Computed values

SevenNet-0 (machine-learned potential) gives chalcopyrite ZnSiAs<sub>2</sub> [I-42d] (at 0.5 GPa) a volume per atom of 22.3 Å3/atom.

LDA predicts that hexagonal GeTe<sub>2</sub> [P6<sub>3</sub>mc] has a volume per atom of 25.9 Å3/atom.

r²SCAN gives orthorhombic Cd<sub>2</sub>MgS<sub>3</sub> [Immm] a volume per atom of 19.5 Å3/atom.

LDA gives MgCuO2 [Cmme] a volume per atom of 9.0 Å3/atom.

optB86b-vdW predicts that tetragonal Pt<sub>3</sub>Mo [I4/mmm] has a volume per atom of 15.2 Å3/atom.

r²SCAN predicts that Ca3Al4Ga2 [P-62m] has a volume per atom of 21.7 Å3/atom.

PET-OMat-S (machine-learned potential) predicts that trigonal ScY<sub>3</sub>C<sub>2</sub>Te<sub>2</sub> [P3m1] has a volume per atom of 21.4 Å3/atom.

GGA-PBEsol predicts that rhombohedral SnInAu [R-3m] has a volume per atom of 24.0 Å3/atom.